amorphous InGaZnO4 of low density (5.24 g/cm³), O atom (bonded to 2 Ga and 1 Zn; 3.45 Å from the defect) at an O vacancy (charge +2; the missing O was bonded to 2 Ga and 1 Zn; nearest metals Ga at 1.8 Å, Ga at 2.0 Å, Zn at 2.3 Å, Zn at 3.0 Å and Zn at 3.7 Å) | HSE06 on r2SCAN geometries (remark: such values missed their lab check; a learned potential made the glass; includes a lasting rearrangement of the glass) | quadrupole coupling C_Q of ¹⁷O: -5.55 MHz